1. TaNb3S8 (Imm2), at 4.5 GPa: rev-vdW-DF2 calculated E_gap 0.00 eV
2. orthorhombic ordered SnSe₀.₅Te₀.₅ (Pmn2₁): rev-vdW-DF2 (remark: doubtful: the gap is so narrow that the bands may be inverted) direction-averaged hole mass m_h (harmonic mean) 0.202 mₑ
3. AgAuZnSiTe4 (I-4): PET-MAD-S 1.6 (machine-learned potential) Hill shear modulus 17.64 GPa, VRH Young's modulus 47.31 GPa, elastic stiffness coefficient c11 61.02 GPa, elastic stiffness coefficient c12 41.53 GPa, elastic stiffness coefficient c13 42.80 GPa, elastic stiffness coefficient c33 71.13 GPa
4. MnFe2Al (I4/mmm): optB86b-vdW largest atomic spin magnetic moment 2.153 Bohr magnetons
5. monoclinic CuBiO₂ (P2₁/m): SevenNet-0 (machine-learned potential) volume per atom 16.9 Å³/atom
6. BaMg2LaFe (P4/mmm), +2% biaxial strain in the (001) plane, other dimensions held: PBEsol DOS near E_F (about ±0.2 eV) 0.948 states/eV per atom, strain-induced change in total energy 4.981 meV per atom, average in-plane stress (tensile positive) 1.405 GPa
7. AgAlS2 (Amm2): LDA (remark: doubtful: it includes the strain energy of another functional's geometry) formation enthalpy -0.67 eV per atom
8. rhombohedral CaBiSbB₂O₇ (R3): MACE-MPA-0 (machine-learned potential) volume per atom 13.0 Å³/atom
9. monoclinic NbPtS₂Se₂ (Pm): HSE06+D3(BJ) DOS near E_F (about ±0.2 eV) 0.321 states/eV per atom
10. orthorhombic Ag₅Si (Amm2): PET-MAD-S 1.6 (machine-learned potential) (remark: without LO-TO splitting) ω_max(Γ) 191 cm⁻¹
11. SrAu2F12 (P-4m2): LDA calculated E_gap 1.66 eV
12. monoclinic La₂NiZnO₆ (C2/m): r²SCAN calculated smallest direct gap 1.376 eV
13. hexagonal LaNiSb (P6₃/mmc): r²SCAN volume per atom 23.8 Å³/atom
14. triclinic C₁₂H₁₈Cd₂Cl₄N₆S₂ (P-1): vdW-DF3-opt2 calculated smallest direct gap 3.132 eV
15. hexagonal ordered NaSe₀.₅S₀.₅ (P6₃mc): QSGW calculated E_gap 3.42 eV
16. SrPtGe (P213): AM05 volume per atom 23.8 Å³/atom